SrMgF4 (strontium magnesium fluoride) (space group Cmc21), substitutional lithium impurity at the strontium site (Li_Sr) by r2SCAN with HSE06 band edges (remark: further charges may be stable) → transition level above valence band (0/-1) 2.70 eV, transition level below conduction band (0/-1) 6.42 eV
beta-silver metavanadate (space group Cm), substitutional molybdenum impurity at the vanadium site (Mo_V), Wyck. 2a, frac. coords. 0.42 0 0.64 by DD-RSH-CAM (remark: further charges may be stable) → transition level above valence band (+1/0) 1.99 eV, transition level below conduction band (+1/0) 1.76 eV
Zn5Se4S (space group R3m), N on S's site by HSE06 → transition level above valence band (+1/0) 0.03 eV, transition level below conduction band (+1/0) 2.43 eV, transition level above valence band (0/-1) 0.11 eV, transition level below conduction band (0/-1) 2.34 eV
InAlTe3 (space group Cc), vacancy on the aluminum sublattice (V_Al) by r2SCAN+rVV10 with HSE06 band edges → transition level above valence band (+1/0) 0.21 eV, transition level below conduction band (+1/0) 1.40 eV, transition level above valence band (0/-1) 0.48 eV, transition level below conduction band (0/-1) 1.12 eV, transition level above valence band (-1/-2) 1.05 eV, transition level below conduction band (-1/-2) 0.56 eV
CaV2O6 (calcium metavanadate) (space group C2/m), substitutional fluorine impurity at the oxygen site (F_O), 4i site at (0.09, 0, 0.73) by r2SCAN with HSE06 band edges (remark: further charges may be stable) → transition level above valence band (+1/0) 2.63 eV, transition level below conduction band (+1/0) 1.88 eV
HgCd2S3 (space group Cc), vacancy on the cadmium sublattice (V_Cd), Wyck. 4a, frac. coords. 0.5 0.08 0.5 by r2SCAN+rVV10 with HSE06 band edges (remark: further charges may be stable) → transition level above valence band (+4/+2) 0.06 eV, transition level below conduction band (+4/+2) 1.46 eV, transition level above valence band (+2/0) 0.52 eV, transition level below conduction band (+2/0) 1.01 eV, transition level above valence band (0/-2) 0.86 eV, transition level below conduction band (0/-2) 0.66 eV
La3BO3N2 (space group Pnma), substitutional carbon impurity at the nitrogen site (C_N), direct coordinates 0.24 0.25 0.3, Wyckoff symbol 4c by r2SCAN with HSE06 band edges → transition level above valence band (+2/+1) 0.71 eV, transition level below conduction band (+2/+1) 1.44 eV, transition level above valence band (+1/0) 0.94 eV, transition level below conduction band (+1/0) 1.21 eV, transition level above valence band (0/-1) 1.55 eV, transition level below conduction band (0/-1) 0.59 eV
wurtzite GaN (space group P63mc), C on Ga's site next to C on Ga's site by HSE06 → transition level above valence band (0/-1) 2.81 eV, transition level below conduction band (0/-1) 0.39 eV, transition level above valence band (-1/-2) 3.11 eV, transition level below conduction band (-1/-2) 0.09 eV
β-silicon nitride, phosphorus–phosphorus defect pair (P_Si–P_Si) by HSE06 → transition level above valence band (+2/0) 2.89 eV, transition level below conduction band (+2/0) 2.89 eV, transition level above valence band (0/-2) 4.58 eV, transition level below conduction band (0/-2) 1.20 eV
rutile GeO2 (space group P42/mnm), vacancy of O next to a vacancy of O by PBE0 (remark: v_O–v_O(+4) may not be converged) → transition level above valence band (+4/+2) 1.78 eV
AgCuS (silver copper sulfide) (space group Cmcm), interstitial sulfur (S_i) by HSE06 (remark: further charges may be stable) → transition level above valence band (0/-2) 0.92 eV, transition level below conduction band (0/-2) 0.11 eV
wurtzite beryllium oxide (space group P63mc), fluorine–vacancy defect pair (F_O–V_O) by HSE06 → transition level above valence band (+3/+1) 3.47 eV, transition level below conduction band (+3/+1) 6.11 eV, transition level above valence band (+1/0) 7.11 eV, transition level below conduction band (+1/0) 2.46 eV, transition level above valence band (0/-1) 7.33 eV, transition level below conduction band (0/-1) 2.25 eV